Calculated properties

r2SCAN gives In on Ga's site next to Li on Ga's site in wurtzite GaN (P63mc) (charge -2, Cs symmetry, local vibrational mode: the 3rd highest of 9, mostly of atoms other than the defect's Li) (remark: may lie within the host's longitudinal optical band) a fraction of the mode's kinetic energy on one N atom 2.02 Å from the defect Li atom of 0.37, a proportion of the vibrational mode's kinetic energy carried by an N neighbour 2.03 Å away from the Li of the defect (greater share of 2 such neighbours) of 0.20, a fraction of the mode's kinetic energy on an N atom 2.03 Å from the defect's Li (smaller fraction of 2 such atoms) of 0.07 and a fraction of the mode's kinetic energy on one N atom 1.99 Å from the defect Li atom of 0.03. rev-vdW-DF2 gives the band of the C-C stretch of CH bonded to two C and Ru (mixed with the bend of CH bonded to two C and Ru; 3 modes per cell) at the reacting site before the step O-H* + O-Ru(EtCp)* → (O)2Ru* + EtCpH (earlier: Ru(EtCp)(dmpd) binds at O-H and loses dmpd as Hdmpd; dmpd = 2,4-dimethylpentadienyl) on amorphous SiO2 with 4.1 OH per nm² (1.5 nm² cell) (remark: not checked against measurements; one small patch, and a learned potential made the glass) a surface-normal component of the infrared intensity per cell of 2.7 km/mol. r2SCAN gives interstitial Pd in Nb (Im-3m) (remark: not checked against measurements) an E_sol(Pd) vs. bulk Pd of 2.35 eV. r2SCAN+rVV10 predicts that the etch step *La + *OH + HF(g) → *La-F + H2O(g) (HF turning OH into H2O) on hydroxylated hexagonal La2O3(0001), with 10.0 OH per nm² (periodic slab with a lateral area of 1.20 nm²) (remark: the surface has many forms, and lower ones may exist; the surface is metastable, as it has a lower form) has an E_HOMO (slab, before reaction, vs. vacuum) of -4.61 eV, a slab LUMO energy vs. vacuum before the reaction step of -0.85 eV, a slab HOMO energy vs. vacuum after reaction, with any gas-phase product removed of -4.63 eV and a vacuum-aligned lowest unoccupied level of the product slab, free of gaseous products of -0.86 eV. harmonic transition-state theory on r2SCAN+rVV10//rev-vdW-DF2 gives the reaction Si3H8* → SiH3SiH2* + SiH3* on Si-terminated TaSi2(10-12) precovered with 15.7 F per nm² (1.53 nm² cell) (remark: the same calculation in rev-vdW-DF2 missed its lab check on clean surfaces' barriers; the layer has a lower arrangement that the search missed; the surface itself rearranges; counts from the reactant's rearranged layer; the search may have missed a lower arrangement of the layer; may include a further rebuilding of the surface; no saddle, and the path may rise further) a log10 of the reactive sticking probability at 300 °C, assuming no blocking by the layer of -23.7. r2SCAN-D4//ωB97X-D3(BJ) gives the reactant complex of the gas-phase reaction Hf(CH3O)3Cp + cyclo[NHSiH2NHSiH2] → Hf(NHSiH2NHSiH2OCH3)(CH3O)2Cp (singlet; second reactant: a molecular model of a silazane ring of two Si; surface modeled: silicon nitride) (remark: not checked against measurements; a structure keeps a stray imaginary mode) a ΔH_298 with respect to the isolated reactants of -29.8 kJ mol⁻¹. rev-vdW-DF2 predicts that tantalum at the coincidence interface joining Mo(110) to a graphene bilayer (one solute atom per 1.12 nm², matched at 16:22 surface cells, rotated by 6.2°, graphene strained by -0.1% and -2.6%) (remark: the same calculation in r2SCAN missed its lab check; an idealized interface, with no sites tried inside the graphene) has a Rice-Wang strengthening energy per solute atom (negative if embrittling) with the solute on the graphene fracture surface of 7.30 eV. r2SCAN gives a Ga atom (bonded to 5 O; 3.66 Å from the defect) at an O vacancy holding one H (charge -1; as H on metal; the missing O was bonded to 3 Ga; nearest metals Ga at 1.5 Å, Ga at 1.5 Å, Ga at 1.8 Å, Ga at 3.3 Å and Ga at 3.5 Å) in amorphous Ga-Zn-O with Ga:Zn = 5:1 (remark: such values missed their lab check; a learned potential made the glass; metals trap two of the electrons; the sign means little, as η is near 1) a ⁷¹Ga quadrupolar coupling constant C_Q of 7.6 MHz and an asymmetry ηQ of the quadrupole coupling tensor of 0.94. r2SCAN gives an Al dangling bond (backed by three N) with added OH near the interface of Si3N4 on the polar faces of Al0.25Ga0.75N (0.7 Å into the Al0.25Ga0.75N from interface 1, the metal face, (0001), of Al0.25Ga0.75N against Si3N4) (remark: one site in one model; its depth differs with its charge; this method missed its lab check) an O-H bond length, charge state 0 of 0.979 Å, an O-H stretch harmonic vibrational frequency in the 0 charge state of 3343 cm^-1, an anharmonic O–H stretch-mode frequency at charge state 0 of 3035 cm^-1, a harmonic vibrational frequency of the O-D stretch, charge 0 of 2434 cm^-1 and an anharmonic ν(O-D), q = 0 of 2272 cm^-1. r2SCAN on r2SCAN+rVV10 geometries predicts that a surface Zr atom (bonded to 6 O, and to O of the adsorbate; 1.6 Å below the adsorbate-free surface's top heavy atom; one of 2 alike) beside intact adsorbed Si(OEt)4 on hydroxylated m-ZrO2(-111) slab with 4.5 bridge-bonded OH per nm² of surface (adsorption density 0.75 nm⁻²) (remark: a bond of the surface opens) has a Bader charge on Zr in the ground state of 2.66 e, a final-state partial charge on Zr from Bader analysis, including the charge of the core hole of 2.72 e and an initial-state ΔBE(Zr 3d5/2) range across like atoms (max − min) of 0.24 eV. r2SCAN gives a Zn atom (bonded to 4 O; 1.76 Å from the defect) at an O vacancy (charge +2; the missing O was bonded to 2 In and 2 Zn; nearest metals Zn at 1.8 Å, Zn at 2.0 Å, In at 2.4 Å, In at 2.4 Å and Ga at 3.1 Å) in a-In–Ga–Zn–O with cation ratio In:Ga:Zn = 5:1:3 (remark: not checked against measurements; a learned potential made the glass; includes a lasting rearrangement of the glass; without the cell's charged background, about 0.2 eV higher per unit of positive charge; with the core hole its sign may differ) a Zn 1s binding energy shift in the initial-state approximation, relative to the Zn mean in the pristine film of 0.32 eV and an initial-state Zn 1s core-level binding energy shift relative to the same atom in the defect-free structure of 0.05 eV. r2SCAN-D4/SMD//B3LYP-D4 predicts that the aqueous cleavage of the Si-O bond of SiH2(SiH3)-OH (a cluster model of silicon) by water (helped by H3PO4) (3 further explicit waters, etchant at 1 mol/L, associative path) (remark: this method missed its lab check) has an overall free-energy barrier ΔG‡ (25 °C, largest climb from the reactants or any earlier minimum) of 62.5 kJ mol⁻¹ and a common logarithm of the transition-state theory (TST) rate per bond per second in 1 molar etchant at 25 °C of 1.9. rev-vdW-DF2 gives a single Au adatom on bare GaAs(110) (remark: the same calculation in r2SCAN+rVV10 missed its lab check on barriers) an Ed (hopping, easiest direction) of 0.076 eV and an activation energy for adatom hopping in the second easiest direction of 0.924 eV. ωB97M-V//ωB97X-D3(BJ) predicts that gaseous Te(NHMe)(NEtMe) (name: (ethylmethylamido)(methylamido)tellurium) (remark: not checked against measurements) has a vertical ionization potential of 7.93 eV, an electron affinity (adiabatic) of 0.30 eV and a vertical photodetachment energy of the anion of 1.73 eV. rev-vdW-DF2 predicts that atomic O adsorbed on Al/Cu-terminated θ-CuAl2(101) has a minimum adsorbate–surface O–Al distance of 1.80 Å. PBEsol on r2SCAN geometries gives Bi on Ti's site in TiC (Fm-3m) (rich limits set by the pure elements or spontaneous vacancies, ignoring other compounds) (remark: not checked against measurements) a solution energy of Bi under Ti-rich conditions, relative to bulk Bi of 8.36 eV and a solution energy of Bi under C-rich conditions, relative to bulk Bi of 7.69 eV. binary-encounter-Bethe (BEB) theory on G0W0 levels//ωB97X-D3(BJ) predicts that gaseous TaCl2(NMe2) (name: dichloro(dimethylamido)tantalum) (remark: not checked against measurements; a ground state's spin is unsure; spin-contaminated) has a total electron ionization cross section at 8 eV of 0.600 Å², a total electron ionization cross section at 10 eV of 1.35 Å², a total electron ionization cross section at 12 eV of 2.20 Å², a total electron ionization cross section at 15 eV of 4.77 Å², a total electron ionization cross section at 20 eV of 9.48 Å² and a total electron ionization cross section at 30 eV of 15.7 Å². ωB97X-D3(BJ) predicts that gaseous Ta(OH)Cl4 has a dipole moment of 1.69 D. HSE06 gives interstitial hydrogen near the HfO2/Si(001) heterointerface (0.6 Å into amorphous HfO2 from interface 2 (lower Si(001)/HfO2 interface), bonded to 1 O at charge +1 and to 1 Si at charge -1) (remark: one site in one model) a total spin magnetisation in charge state +1 of 0.00 μB, a nearest-neighbor distance of the H atom, to O, charge state +1 of 0.977 Å and a q_IAO(H), charge state +1 of 0.41 e. r2SCAN+rVV10 predicts that an O atom (in C2H8NOTi; bonded to H and Ti) of the adsorbed product of the step (O)2Ti(NMe2)2* + H2O → (O)2Ti(NMe2)(OH)* + HNMe2 (earlier: Ti(NMe2)4 binds at O-H and loses NMe2 as HNMe2, then the grafted group loses NMe2 as HNMe2 to another O-H) on surface-hydroxylated anatase TiO2(001) (4.7 OH_t/nm²) (adsorption density 0.78 nm⁻²) (remark: the real surface's full reconstruction is left out; one NMe2 had taken a further hydrogen beforehand, which the equation doesn't show; the product may have lower forms) has a d(O–H) of 0.96 Å, a d(O–Ti) of 1.80 Å and a vertical distance above the highest heavy atom of the adsorbate-free surface of 2.3 Å. r2SCAN+rVV10 + harmonic transition-state theory on rescaled rev-vdW-DF2 geometries and vibrations gives S out-diffusion at the Si-terminated hexagonal MoSi2(10-11) surface (θ_S = 1.4 nm⁻², IS: lowest subsurface minimum at depth ≤ 2.15 Å, FS: lowest on-surface minimum) (remark: not checked against measurements; a host atom moved far off its site; metastable, as a structure with a displaced host atom lies over 1 eV lower; a lower minimum on the inner side makes the barrier from there higher; the saddle leads to a state with a displaced host atom) a log10 of the rate coefficient in 1/s at 200 °C of 11.6, a log10 of the rate coefficient in 1/s at 300 °C of 11.8 and a log10 of the rate coefficient in 1/s at 400 °C of 12.0. r2SCAN+rVV10 gives Ca/Sn co-substituted GaN in the layered hexagonal phase, kept flat, with cation-site fractions of 8.33% and 8.33%, respectively (unstressed, disorder represented by a single Ga40Ca4Sn4N48 quasirandom cell) a cell volume per cation of 23.39 Å^3 and a lattice constant ratio (c/a) of 1.378. TASK predicts that a Ge dangling bond (backed by two Ge and one Si) with added OH near the interface of SiO2 on relaxed Si0.25Ge0.75(001) (0.5 Å deep in Si0.25Ge0.75, measured from interface 2) (remark: one site in one model; a metastable level in HSE06; a lower structure may be missing; the passivant doesn't stay bonded at the defect; the defect moves or rebonds away from this site; its rebonding leaves an atom further out short of a bond; its depth differs with its charge; the same calculation in HSE06 missed its lab check) has an ε(-1/-2) − E_VBM, Si0.25Ge0.75 of 0.56 eV. PBEsol ΔSCF on r2SCAN+rVV10 geometries predicts that an N atom (bonded to 2 C and Zr, and to Al of the surface; one of 2 alike) of intact adsorbed Zr(NMe2)4 on clean (111) surface of aluminum (adsorption density 0.91 nm⁻²) (remark: not checked against measurements) has a N 1s binding energy plus the adsorbate-free surface's work function, minus the 1s binding energy of N bonded to 2 C and Zr in gas-phase Zr(NMe2)4 of -0.14 eV. harmonic transition-state theory on rev-vdW-DF2 gives the surface step SiH3Cl* → SiH3* + Cl* on the Ni termination of δ-Ni2Si(100) (cell axes b < a < c) covered beforehand with 2.9 PF3 per nm² (simulation cell of 1.05 nm² in the surface plane) (remark: this method missed its lab check on clean surfaces' barriers; the layer rearranges into a higher form than its reference, and a lower one may exist; the barrier may be too high, as the path starts above the reactants' lowest state) a log10 kb (s⁻¹ per site, unit coverages) at 300 °C of 3.9. r2SCAN gives F_O in amorphous In-Zn oxide (In:Zn = 1:2) (O site with bond lengths of 1.96, 2.03 Å (O–Zn) and 2.06, 2.46 Å (O–In) before defect formation, εF at the CBM, μ = ½E(F2) and ½E(O2)) (remark: a learned potential made the glass; not checked against measurements; one site in one model) a defect formation energy, q = +1 of -1.93 eV. r2SCAN+rVV10 predicts that sodium and gallium co-doped zinc blende ZnO, 4.17 at.% Na and 4.17 at.% Ga on the cation sublattice (unstressed, disorder represented by a single Zn44Na2Ga2O48 quasirandom cell) has a cell volume per cation of 23.59 Å^3. r2SCAN+rVV10 predicts that a gain peak (mostly the antisymmetric Ge-H stretch of GeH3 bonded to Si) in the infrared difference spectrum (after less before, reacting groups only, field normal to the surface, 20 cm-1 line width) of the step GeH4(g) → GeH3* + H* (at the two atoms of one dimer (bare Si and bare Si)) on clean Si(001)-2×1 (2.4 nm² cell) (remark: not checked against measurements; the product may have lower forms) has an IR intensity gain per cell, expressed as a single line of equal peak height of 25 km/mol. PBEsol on HSE06 geometries gives Ru substituting for Sn (RuSn) in rutile tin dioxide (P42/mnm, no. 136) (charge 0, spin 1, about D2h symmetry, nucleus: Ru with 6 O at 1.98 to 2.01 Å, part of the defect and with the most spin) a spin density integrated over the atom's Voronoi cell of 1.407 electrons. r2SCAN+rVV10 gives the 6-cation-layer free-standing (10-10) slab of hexagonal wurtzite GaN (P63mc) (1 Y (on Ga) per 33 Å² 2×1 cell, clean faces, dopants in the first cation layer) (remark: not checked against measurements) a mean Y ECoN of 3.0, an average bond length around yttrium of 2.186 Å, an average Bader effective charge of Y of 2.00 e and an average change in bond vectors far from the dopants of 0.00 Å. rev-vdW-DF2 predicts that the reaction HBr* → Br* + H* on Al-terminated Al3Ta(110) precovered with 7.2 Br per nm² (1.4 nm² cell) (remark: this method missed its lab check on clean surfaces' barriers; the layer has a lower arrangement that the search missed; the surface itself rearranges; may include a further rebuilding of the surface; the saddle is mainly another motion than the bond's breaking) has a ΔΔE_TS (covered − clean, each vs. gas phase) of 0.31 eV. r2SCAN+rVV10 gives a freestanding (001)-oriented antipolar Pbca Hf0.5Zr0.5O2 thin film with a thickness of 6 cation layers (indexed with a = 10.0 Å, b = 5.2 Å, c = 5.1 Å, alternating Hf/Zr planes, -1.5% in-plane biaxial strain, unpassivated) (remark: not checked against measurements; it may have no barrier to the lower form; only metastable) a surface energy σ (mean of both faces, relative to the equally strained crystal) of 2.13 J m⁻², an energy relative to the unstrained bulk monoclinic (P21/c) phase of 611.5 meV per cation, an excess energy over the most stable geometry identified for the same slab of 42 meV per cation and a magnitude of the vacuum potential step across the slab of 0.00 eV.